Calculated properties

(HF)2(HBr)2(H2O)
functional: counterpoise-corrected MP2/CBS with CCSD(T) correction for pairs
three-body and higher-order share of the interaction energy: 37.3 %
binding energy E<sub>b</sub> of the least strongly bound monomer: 18.5 kJ mol⁻¹